Computed values

- Ga4AlN3Sb2 (R3m): r²SCAN+SOC mean atomic volume 16.8 Å3/atom
- ordered Sn0.5Ge0.25Si0.25 (Pmm2): r²SCAN mean atomic volume 27.9 Å3/atom